Calculated properties

GaBN₂(112̄0) slab in R3m, #160, film thickness 5.8 Å by HSE06@PBE -> calculated smallest direct gap 3.602 eV
L12 Fe₃Ni(111) slab, film thickness 6.1 Å by MACE-MPA-0 (machine-learned potential) -> surface energy γ 2.1 J/m^2
ZrO₂, (100)-cut slab, t ≈ 7 Å, outermost O atoms replaced with Se by DFT-PBE -> VBM depth below vacuum 5.4 eV
ordered WSe₀.₂₅Te₁.₇₅ in Pm, #6, neutral tungsten vacancy defect (site 1 of 4), relative to the pure elements, supercell of 24 atoms by optB88-vdW (remark: doubtful: it includes the strain energy of another functional's geometry) -> energy of formation 2.4 eV
ordered Si₀.₅Ge₂.₅N₄ in R3̄m, #166 by PET-OMAD-S (machine-learned potential) -> incompressibility 240 GPa
Co2GaAs in P21, (001) surface, 4.7 Å film by DFT-PBE -> WF 4.5 eV
Zr₄CP₄(100) slab in I4/mmm, #139, film thickness 4.6 Å by DFT-r2SCAN -> VBM depth below vacuum 4.3 eV
ilmenite-type LiTaO₃ in R3̄, #148 by vdW-DF2 -> polycrystalline shear modulus in the Voigt-Reuss-Hill approximation 28.26 GPa, isotropic Young's modulus in the Voigt–Reuss–Hill (VRH) scheme 76.01 GPa, elastic constant C11 212.7 GPa, elastic constant C12 98.74 GPa, elastic constant C13 16.84 GPa, elastic constant C33 114.4 GPa; vs experiment: LiTaO3 (R3c): Young's modulus 200 GPa (approximate value); LiTaO3 (trigonal, R3c): shear modulus 92.02 GPa (298 K, Hill average of single-crystal elastic constants)
ordered CoGe₀.₂₅Si₀.₇₅ in R3, #146, nickel-on-cobalt substitution (next to 6 Co, 1 Ge and 6 Si), 1 in every 16 substituted by DFT-PBEsol -> lattice constant a 6.258 Å, lattice parameter c 7.726 Å, average bond length at the dopant site (13 nearest neighbors) 2.546 Å, lattice volume change on a per-atom basis 0.248 %
ZrAgCu4 in F-43m, neutral Cu-on-Zr antisite, 24-atom cell, from the pure elements by PET-OMat-S (machine-learned potential) -> energy of formation 2.0 eV
Mg₃SeTe₂ in I4̄m2, #119, neutral magnesium vacancy defect (next to 2 Se and 2 Te), relative to the pure elements, supercell of 30 atoms by DFT-r2SCAN -> energy of formation 4.6 eV
HfTa3WC5 in Cm, neutral C vacancy (site 3 of 5), 30-atom cell by DFT-PBE -> DOS within ~0.4 eV of EF 0.320 states/eV per atom
LiLa₂FeO₆ in R3̄, #148 by PBEsol+U -> highest spin moment of any atom 2.802 Bohr magnetons
TiZrPTe₂ in C2/m, #12, freestanding sheet, 1L by PBE+D3(BJ) -> WF 4.9 eV
Sc₂Ti₂O₇ in C2/m, #12 by DFT-PBEsol -> highest phonon frequency at q = 0 for the cell used in the calculation 870.8 1/cm
chalcopyrite In₀.₅Ga₀.₅P in I4̄2d, #122, iron-on-gallium substitution, 1 in every 8 substituted by PW91 (remark: doubtful: the moment doesn't fit the electron count, so bands are partly filled on this k-mesh) -> total spin magnetic moment of the cell 3.592 Bohr magnetons, highest spin moment of any atom 2.564 Bohr magnetons